Simulation summary

At the r²SCAN+rVV10 level, a (01$\bar{1}$8) slab of ZnGaAsS in R3m shows a surface energy per unit area of 0.75 J m⁻².
At the r²SCAN level, the (11-20) surface of PaZn3 in P63/mmc shows a surface energy per unit area of 1.47 J m⁻².
At the r²SCAN+rVV10 level, a (001) slab of Al$_{4}$(P$_{2}$S$_{6}$)$_{3}$ in C2 shows a surface energy per unit area of 0.14 J m⁻².
At the r²SCAN level, a (111) slab of NbNi$_{15}$Sb$_{4}$ in P4/mmm shows a surface energy per unit area of 1.70 J m⁻².
At the r²SCAN level, a ($\bar{1}$11) slab of Li$_{3}$MnNb$_{4}$O$_{12}$ in P1 shows a surface energy per unit area of 1.08 J m⁻².
According to r²SCAN, a (10$\bar{1}$2) slab of Mg$_{2}$ZnO$_{3}$ in P$\bar{3}$m1 has a surface energy per unit area of 1.00 J m⁻².
At the r²SCAN level, a (111) slab of Fe$_{10}$AlB$_{3}$ in Fm$\bar{3}$m shows a surface energy per unit area of 2.35 J m⁻².
According to r²SCAN+rVV10, a (211) slab of AgCu$_{2}$SbTe$_{4}$ in I$\bar{4}$ has a surface energy per unit area of 0.42 J m⁻².
At the r²SCAN level, a (112) slab of Sr$_{2}$Cu$_{2}$CoO$_{2}$S$_{2}$ in I4/mmm shows a surface energy per unit area of 0.87 J m⁻².
According to r²SCAN, a (11$\bar{2}$0) slab of C14 ZrFe$_{2}$ has a surface energy per unit area of 2.48 J m⁻².
According to r²SCAN, a (21$\bar{1}$) slab of AlTeI in P2$_{1}$/c has a surface energy per unit area of 0.12 J m⁻².
At the r²SCAN+D4 level, a (221) slab of P in C2/m shows a surface energy per unit area of 0.13 J m⁻².
At the r²SCAN level, a (103) slab of Pt$_{4}$SeS$_{3}$ in P$\bar{4}$m2 (remark: may be polar) shows a surface energy per unit area of 0.99 J m⁻².
According to r²SCAN, a (100) slab of TiO(SO$_{4}$) in P2$_{1}$2$_{1}$2$_{1}$ has a surface energy per unit area of 0.50 J m⁻².
At the r²SCAN+rVV10 level, a (001) slab of anti-Ruddlesden-Popper Ca$_{4}$Sb$_{2}$O in I4/mmm shows a surface energy per unit area of 0.57 J m⁻².
According to r²SCAN+rVV10, the (110) surface of KI in Fm-3m has a surface energy per unit area of 0.24 J m⁻². Experiment gives KI (Fm-3m) a surface energy of 0.139 J/m² ((001) face, extrapolated to 0 K, cleavage or contact angle).
At the r²SCAN level, a (111) slab of orthorhombic PtSi shows a surface energy per unit area of 1.36 J m⁻².
According to r²SCAN+rVV10, a (211) slab of chalcopyrite CdSnAs$_{2}$ has a surface energy per unit area of 0.72 J m⁻².
According to r²SCAN+rVV10, the (011) surface of As16S17 in P2 has a surface energy per unit area of 0.17 J m⁻².
At the r²SCAN level, a (111) slab of AgO in P2$_{1}$/c shows a surface energy per unit area of 0.82 J m⁻².
According to r²SCAN+rVV10, a (11$\bar{2}$4) slab of CaCuAs in P6$_{3}$/mmc has a surface energy per unit area of 1.10 J m⁻².
According to r²SCAN, a (10$\bar{1}$2) slab of MnAl$_{3}$ in P$\bar{6}$m2 has a surface energy per unit area of 1.38 J m⁻².
According to r²SCAN, the (110) surface of V6GeP in Pm-3 has a surface energy per unit area of 2.50 J m⁻².
At the r²SCAN level, a (103) slab of Sm$_{3}$Mg$_{2}$Al in P4/mmm shows a surface energy per unit area of 0.99 J m⁻².
According to r²SCAN+rVV10, the (211) surface of Ga2SiSe in I-42d has a surface energy per unit area of 0.89 J m⁻².
At the r²SCAN level, a (331) slab of Al$_{8}$As$_{7}$P in F$\bar{4}$3m (remark: may be polar) shows a surface energy per unit area of 1.12 J m⁻².
At the r²SCAN level, a (0001) slab of MnPd$_{5}$ in P$\bar{6}$2m shows a surface energy per unit area of 1.48 J m⁻².
At the r²SCAN level, a (114) slab of Li$_{2}$CaSiO$_{4}$ in I$\bar{4}$2m shows a surface energy per unit area of 1.30 J m⁻².
According to r²SCAN, a (100) slab of CoSn in P2$_{1}$3 has a surface energy per unit area of 0.60 J m⁻².
At the r²SCAN level, a (11$\bar{2}$0) slab of Zr$_{5}$CuSn$_{3}$ in P6$_{3}$/mcm shows a surface energy per unit area of 1.69 J m⁻².
According to r²SCAN+rVV10, a (1$\bar{2}$0) slab of KCl$_{5}$ in P$\bar{1}$ has a surface energy per unit area of 0.17 J m⁻².
At the r²SCAN level, a (10$\bar{1}$4) slab of Li$_{2}$Ta$_{4}$O$_{11}$ in R$\bar{3}$c shows a surface energy per unit area of 1.10 J m⁻².